DFT results

Compound	Symmetry	Method	Remark	mh* (harmonic average over directions) [mₑ]
tetragonal Cd2SrPAs	#99	r2SCAN	doubtful	0.466